Computed values

Formula  Symmetry  Method  r2SCAN electronic dielectric constant
PbMg8Zn3Te12  P1  r²SCAN  5.95
Cs2CaH4  I4/mmm  r²SCAN  3.02
Ba2MgTe3  Pnma  r²SCAN  5.78
In3AlSb4  P-43m  r²SCAN  13.34
stannite-type Cu2ZnSiS4  -  r²SCAN  6.77
Zn2SnGeN4  Pmn21  r²SCAN  6.22
ordered Ga1.5Al0.5O3  R-3  r²SCAN  3.73
Li4Sn3O8  P4132  r²SCAN  3.42